Computed values

In-As bond breaking by HBr(aq) in InAs modeled as an In(OH)2(H2O)-AsH2 cluster, microsolvated by 3 additional H2O, c(preassociated etchant) = 1 mol/L, entering ligand first adds to the metal center by LC-ωPBE-D3(BJ)/SMD//B3LYP-D4 (remark: this method missed its lab check; in ωB97M-V/SMD it lies below a neighboring minimum, so is no barrier from that side; includes the metal's uptake of water; the metal may hold too few waters) -> free energy of the third transition state (In-As bond breaking) with respect to the isolated reactants at 25 °C -28.7 kJ mol⁻¹
hydrolysis of the Si–O bond of Si(OH)2–O in the cyclic cluster Si(OH)2O(SiH2O) modelling strained SiO2, in aqueous solution, associative reaction in pure water with 3 more waters included explicitly by LC-ωPBE-D3(BJ)/SMD//B3LYP-D4 (remark: this method missed its lab check; no saddle was found, so a constrained structure stands in for it) -> free energy of the third transition state (Si-O bond breaking) with respect to the isolated reactants at 25 °C 31.9 kJ mol⁻¹
aqueous scission of the silicon–oxygen bond in Si(OSiH3)(OH)F-OSiH3 (a molecular model for SiO2) by H3PO4 in the presence of H3O⁺, associative mechanism, 3 additional explicit waters, preformed etchant complex at 1 mol/L by LC-ωPBE-D3(BJ)/SMD//B3LYP-D4 (remark: this method missed its lab check; in ωB97M-V/SMD it lies below a neighboring minimum, so is no barrier from that side) -> free energy of the third transition state (Si-O bond breaking) with respect to the isolated reactants at 25 °C 65.3 kJ mol⁻¹
water-induced Si–O bond scission of Si(OH)2F-OH in aqueous medium, associative reaction in pure water with 3 more waters included explicitly by DLPNO-CCSD(T)/CBS//B3LYP-D4 plus ωB97M-V/SMD solvation (remark: this method missed its lab check; in ωB97M-V/SMD it lies below a neighboring minimum, so is no barrier from that side) -> G(TS3, H transfer) − G(isolated reactants) at 25 °C 51.6 kJ mol⁻¹
nucleophilic cleavage by F⁻ of the Si–N bond in the Si(OH)3-NHSiH3 cluster model of Si3N4 in aqueous media, associative pathway, 6 additional explicit waters, etchant concentration 1 mol/L by ωB97M-V/C-PCM//B3LYP-D4 (remark: this method missed its lab check; in ωB97M-V/SMD it lies below a neighboring minimum, so is no barrier from that side) -> G(TS3, H transfer) − G(isolated reactants) at 25 °C 40.1 kJ mol⁻¹, Gibbs free energy change at 25 °C on going from the separated reactants to transition state 4 (breaking of the Si-N bond) 30.4 kJ mol⁻¹
the aqueous cleavage of the Si-Si bond of SiF3-SiF3 (a cluster model of silicon) by HF, 3 further explicit waters, etchant at 1 mol/L, associative path by PBE0-D3(BJ)/SMD//B3LYP-D4 (remark: this method missed its lab check; in ωB97M-V/SMD it lies below a neighboring minimum, so is no barrier from that side) -> ΔG‡ of TS3 for Si–O formation with H transfer at 25 °C, measured from the separated reactants 22.4 kJ mol⁻¹
aqueous cleavage of the Si-H bond of SiF3-H by HF2⁻ with NH4⁺, associative mechanism, 3 additional explicit waters, preformed etchant complex at 1 mol/L by DLPNO-CCSD(T)/CBS//B3LYP-D4 plus ωB97M-V/SMD solvation (remark: this method missed its lab check; in ωB97M-V/SMD it lies below a neighboring minimum, so is no barrier from that side) -> free energy of the third transition state (Si-O bond breaking with hydrogen transfer) with respect to the isolated reactants at 25 °C -0.6 kJ mol⁻¹
the aqueous cleavage of the Si-N bond of Si(NHSiH3)(OH)2-NHSiH3 (a cluster model of silicon nitride) by HF with H3O⁺, 3 further explicit waters, etchant at 1 mol/L, its parts already together, associative path by ωB97M-V/C-PCM//B3LYP-D4 (remark: this method missed its lab check; no saddle was found, so a constrained structure stands in for it) -> free energy of the third transition state (Si-N bond breaking) with respect to the isolated reactants at 25 °C -23.2 kJ mol⁻¹
H2O-mediated scission of the Si-N bond in Si(NH2)2-NH of the Si(NH2)2NH(SiH2NH)3 ring (Si3N4 cluster model) in aqueous solution, associative reaction in pure water with 3 more waters included explicitly by ωB97M-V/C-PCM//B3LYP-D4 (remark: this method missed its lab check; in ωB97M-V/SMD it lies below a neighboring minimum, so is no barrier from that side) -> G(TS3, H transfer) − G(isolated reactants) at 25 °C 50.3 kJ mol⁻¹
F⁻-induced Si-N bond cleavage of Si(NH2)2-NH within the Si(NH2)2NH(SiH2NH)3 ring in aqueous solution, modelling silicon nitride, associative pathway, 3 additional explicit waters, etchant concentration 1 mol/L by r²SCAN-D4/SMD//B3LYP-D4 (remark: this method missed its lab check) -> free energy of the third transition state (Si-N bond breaking) with respect to the isolated reactants at 25 °C 74.8 kJ mol⁻¹, Gibbs energy ΔG of the post-reactive complex relative to the reactants at infinite separation (25 °C) -7.0 kJ mol⁻¹